Within r²SCAN-D4//ωB97X-D3(BJ), the electron-induced dipolar dissociation of gaseous OsF5 into F⁻ and OsF4⁺ (remark: not checked against measurements; a ground state's spin is unsure) is found to have a thermochemical reaction threshold ΔE(0 K) of 10.96 eV.
gaseous TaCl4(OEt) (name: tetrachloro(ethoxo)tantalum) was studied in PBE0-D3(BJ)//ωB97X-D3(BJ) (remark: not checked against measurements), where its vertical IP equals 10.37 eV, its adiabatic ionization energy equals 9.54 eV, its EA_vert equals 1.76 eV, its electron affinity (adiabatic) equals 2.01 eV and its vertical photodetachment energy of the anion equals 2.34 eV.
A Ga atom (bonded to 6 O; to 5 O without the defect; 3.49 Å from the defect) at an O vacancy (charge 0; the missing O was bonded to 1 Ga and 2 Zn; nearest metals Ga at 1.4 Å, Zn at 1.6 Å, Zn at 2.2 Å, Ga at 3.1 Å and Ga at 3.5 Å) in amorphous gallium-zinc oxide (1:1 Ga:Zn) was studied in r²SCAN (remark: not checked against measurements; a learned potential made the glass; with the core hole its sign may differ), where its initial-state Ga 1s core-level shift (CLS) from the mean Ga binding energy in the defect-free film equals -0.09 eV and its initial-state Ga 1s core-level shift (CLS) from the same atom's binding energy in the pristine structure equals 0.04 eV.
Within harmonic transition-state theory on RPBE//rev-vdW-DF2, the reaction C2H4* → CH2CH* + H* on Pt(111) is found to have a log10 of the forward rate constant in s⁻¹ at 200 °C of 4.8, a log10 of the forward rate constant in s⁻¹ at 300 °C of 6.2, a log10 of the forward rate constant in s⁻¹ at 400 °C of 7.2, a base-10 logarithm of the per-site reverse rate constant in s⁻¹ at 300 °C and unit coverages of 6.9 and a log10 γ at 300 °C, γ = reaction probability per gas-surface collision of -5.0.
Within rev-vdW-DF2, Si-terminated C54-TiSi2(111) with an adlayer of C6H6 (surface cell area 1.82 nm²) (remark: not checked against measurements; a forced packing, past saturation) is found to have an integral adsorption energy per adsorbate at 4.4 nm⁻² (negative if bound) of 1.13 eV.
Within r²SCAN+rVV10, AlMe2Cl adsorbed on Si0.5Ge0.5(100), with OH on each dimer's Si and H on its Ge, on alternate sides of the row (coverage 0.82 per nm², intact) (remark: one random arrangement of the alloy) is found to have an adsorbate net charge from Bader analysis of 0.03 e and an E_vac(after adsorption) − E_vac(before adsorption) of 0.58 eV.
Within HSE, one N atom replacing one O atom in amorphous In-Ga-Zn oxide (In:Ga:Zn atomic ratio 3:2:1) (O site coordinated by one Ga (1.88 Å), one Zn (1.98 Å) and two In (2.36, 2.58 Å) in the pristine host, Fermi level at CBM, relative to ½N2 and ½O2) (remark: a learned potential made the glass; not checked against measurements, and a related check on crystals missed; one site in one model) is found to have an energy required to form the defect in charge state +1 of 5.26 eV and an energy required to form the defect in charge state -1 of 3.33 eV.
Within r²SCAN + Kubo-Greenwood on PBEsol geometries, anti-site disordering in RhSi in Pnma, orthorhombic (direction-averaged, atomic motion neglected, long-range order 0.76, ordered limit 1, random limit 0) (remark: not checked against measurements; the host has few or slow carriers, so it may be off severalfold; the lattice partly rebuilt itself on relaxing; a cell changed shape, which a film might not allow) is found to have an electrical resistivity in the T → 0 limit of 287 μΩ·cm.
gaseous CoH(OSi(NH2)3)Cp(CO) was studied in ωB97X-D3(BJ), where its permanent dipole moment equals 3.24 D.
a freestanding (001)-oriented Hf0.5Zr0.5O2 thin film 6 cation layers thick, cut from the ferroelectric orthorhombic Pca2_1 phase (polar axis c, Hf and Zr in alternate planes, 1×2 cell, with 2 × (OH⁻ added on the positive face and H⁺ added on the negative face), doped with 1 Si for Hf per 53 Å² cell, dopants in the outermost cation layer at the polarization's positive face) was studied in r²SCAN on r²SCAN+rVV10 geometries (remark: not checked against measurements; sensitive to the arrangement of H), where its doping-induced shift of the vacuum level at the positive polar face relative to that at the negative polar face equals -0.15 eV.
one Sr atom on free-standing pristine monolayer 1H-TaS2 (at the transition state for passing through) was studied in rev-vdW-DF2, where its E_def of the sheet equals 6.66 eV.
Within LAK on r²SCAN geometries, an In atom (bonded to 5 O; to 6 O without the defect; 3.88 Å from the defect) at interstitial H (charge -1; as H on metal; nearest metals Ga at 1.7 Å, In at 2.0 Å, In at 2.7 Å, Ga at 3.0 Å and In at 3.6 Å) in amorphous In-Ga oxide (In:Ga = 1:1) (remark: such values missed their lab check, which had only other elements; a learned potential made the glass; usually not the lowest form at this charge) is found to have a ¹¹⁵In C_Q of 138 MHz.
the gas-phase reaction Ru(cyclo[CHCHCHCHN])(EtCp) + Si(NH2)4 → Ru(NHSi(NH2)3)(EtCp) + cyclo[CHCHCHCHNH] (second reactant: a molecular model of an amino group; surface modeled: silicon nitride) was studied in PW6B95-D3(BJ)//ωB97X-D3(BJ) (remark: not checked against measurements; the saddle lies below the separated products; another of the model's groups binds in the highest saddle, which may lie too low), where its H(TS) − H(separated reactants) at 298 K on the singlet (S = 0) surface equals 97.3 kJ mol⁻¹.
a vacancy of N beside a vacancy of N in free-standing monolayer h-BN was studied in r²SCAN+rVV10 (remark: the conduction band edge is a weakly bound state; such values missed their lab check), where its E_CBM - E(+1/+2) equals 6.82 eV, its donor ionization energy (0/+1) equals 4.85 eV and its E_CBM - E(-1/0) equals 1.37 eV.
Within CCSD(T)//ωB97X-D3(BJ), the gas-phase dissociation AsH2(OiPr) → AsH(OiPr) + H (remark: not checked against measurements) is found to have a bond dissociation energy at 0 K of 2.94 eV.
Within rev-vdW-DF2, *HCOOH + *I → *HCOO + *HI on Mo(321) (remark: not checked against measurements) is found to have a reaction energy for separately adsorbed reactants and products of 1.07 eV.
One H2 molecule in amorphous SiO2 of low density (at one cell's lowest site, centred 3.05 Å from the nearest atom of the undisturbed glass, closest contact H to O 2.75 Å) was studied in rev-vdW-DF2 on r²SCAN+rVV10 geometries (remark: not checked against measurements; the glass is a bond-switching model), where its solution energy (relative to the free gas, negative if bound) equals -0.12 eV.
Mn_6 cluster on monolayer WSe2 (most stable structure located, not reacted with the substrate) was studied in r²SCAN+rVV10 (remark: this method missed its lab check; the program warned about an electronic state), where its Eb = [n E_adatom/slab − E_cluster/slab − (n − 1) E_slab]/n equals 1.05 eV, its detachment energy of one atom to an isolated adatom equals 1.22 eV, its mean adsorption energy per atom relative to free atoms (positive = exothermic) equals 1.58 eV, its fragmentation energy, N → 4 + 2 atoms, both fragments adsorbed equals 1.85 eV and its fragmentation energy, N → 3 + 3 atoms, both fragments adsorbed equals 1.72 eV.
Within PBE0-D3(BJ), the gas-phase reaction Pt(C5Me5)Me3 → Pt(C5Me5)Me2 + Me is found to have a Pt-C bond distance to the departing ligand in the reactant complex of 2.057 Å, a total Wiberg-Mayer bond order to the leaving ligand of 0.69, a k_rel (relaxed force constant) of the bond undergoing dissociation of 247 N/m, a Σq_Bader over the atoms of the leaving ligand, reactant state of -0.15 e and a De to unrelaxed fragments of 294 kJ mol⁻¹.
the gas-phase ion-pair formation e⁻ + COBr2 → COBr⁺ + Br⁻ + e⁻ was studied in ωB97M-V//ωB97X-D3(BJ) (remark: not checked against measurements), where its thermochemical reaction threshold ΔE(0 K) equals 7.38 eV.
The reaction Ru(tmm)(CO)3 → Ru(tmm)(CO)2* + CO (Ru(tmm)(CO)3 = tricarbonyl(trimethylenemethane)ruthenium) on hydroxylated monoclinic ZrO2(-111) with 4.5 bridging OH nm⁻² (surface cell area 1.33 nm², p = 10 Pa) was studied in transition-state theory on HSE06-D3(BJ)//r²SCAN+rVV10 (remark: r2SCAN+rVV10 missed its lab check on sticking probabilities), where its Arrhenius activation energy of the reaction from the adsorbed state at 250 °C equals 1.58 eV, its log10(k/s⁻¹) from the adsorbed state at 250 °C equals -2.5, its log10 of the back-reaction rate constant in s⁻¹ at 250 °C equals 8.8 and its log10 of the reactive uptake coefficient at 250 °C equals -12.4.
Within PBE0-D3(BJ)//ωB97X-D3(BJ), SiCl2Br⁺ formation from gas-phase SiCl2BrI (e⁻ + SiCl2BrI → SiCl2Br⁺ + I + 2e⁻) (remark: not checked against measurements) is found to have a thermochemical reaction threshold ΔE(0 K) of 10.86 eV.
anion dissociation (VH2⁻ → VH + H⁻, gas phase) was studied in ωB97M-V//ωB97X-D3(BJ) (remark: not checked against measurements), where its dissociation energy at 0 K equals 2.49 eV.
Within r²SCAN+rVV10, the etch step *NH + HBr(g) → Br (on 1 Si) + *NH-H (HBr splitting its H-Br bond; once the site has reacted with 1 HBr) on adsorbate-free β-Si3N4(10-10) (1.32 nm² surface cell) (remark: other bonds change too) is found to have a zero-point vibrational energy (ZPVE) contribution to the reaction energy from isolated reactants to product of 0.16 eV.